First-principles data

Q: What does r2SCAN give for La₂LiMg₃ in P6₃/mmc, No. 194?
A: The heat of formation is -0.08 eV/atom.

Q: What does r2SCAN give for AuF₂K in R3̄m, No. 166?
A: The heat of formation is -1.86 eV/atom.

Task: estimate the PBEsol result for AgIn₄NaSn in P4/mmm, No. 123.
Answer: heat of formation -0.07 eV/atom

Task: estimate the r2SCAN result for CsHgNbTe₄ in I4̄, No. 82.
Answer: heat of formation -0.59 eV/atom

Task: estimate the r2SCAN+rVV10 result for Sb₄Zr₅ in P6₃/mcm, No. 193.
Answer: heat of formation -0.81 eV/atom

Task: estimate the r2SCAN+rVV10 result for Na2(BF4)F in I41/amd.
Answer: heat of formation -3.10 eV/atom

Task: estimate the r2SCAN result for Ca3MgNb2O9 in P3c1.
Answer: heat of formation -3.19 eV/atom

Q: What does r2SCAN+rVV10 give for TiSe3 in Pmmn?
A: The heat of formation is -0.96 eV/atom.

Q: What does r2SCAN+rVV10 give for Ag₄BrCuI₄ in I4̄, No. 82?
A: The heat of formation is -0.25 eV/atom.

Q: What does r2SCAN give for Ho2CrO6 in P21/m (no spin)?
A: The heat of formation is -3.08 eV/atom.

Task: estimate the r2SCAN+rVV10 result for BeFHO in R3, No. 146.
Answer: heat of formation -2.48 eV/atom

Q: What does HSE06+D3 give for AsLiTe₂ in R3̄m, No. 166?
A: The heat of formation is -0.41 eV/atom.

Task: estimate the r2SCAN+rVV10 result for SeTe in P1, No. 1.
Answer: heat of formation -0.01 eV/atom

Q: What does r2SCAN give for KRbSn₄ in F4̄3m, No. 216?
A: The heat of formation is -0.18 eV/atom.

Task: estimate the r2SCAN+rVV10 result for Na2Li2AgCl5 in Immm.
Answer: heat of formation -1.82 eV/atom

Q: What does optB86b-vdW give for PPbSi in P3̄m1, No. 164?
A: The heat of formation is -0.07 eV/atom.

Q: What does r2SCAN give for Pb₃S₁₇Zn₁₇ in P3m1, No. 156?
A: The heat of formation is -0.88 eV/atom.

Q: What does PBEsol give for Sc3Ru in I-42m?
A: The heat of formation is -0.31 eV/atom.

Q: What does r2SCAN give for La2Ir3Al in R-3m?
A: The heat of formation is -0.87 eV/atom.

Task: estimate the r2SCAN result for AuBiCsK₃ in Cmcm, No. 63.
Answer: heat of formation -0.42 eV/atom

Q: What does HSE06 give for CaCu2O2 in I41/amd?
A: The heat of formation is -1.45 eV/atom.

Q: What does PBEsol give for Li₄MgSb in P6/mmm, No. 191?
A: The heat of formation is -0.37 eV/atom.

Task: estimate the r2SCAN+D4 result for ClF₅H₄ in P1, No. 1.
Answer: heat of formation -1.39 eV/atom

Q: What does PBEsol give for LaPdSb₂ in P4/nmm, No. 129?
A: The heat of formation is -0.91 eV/atom.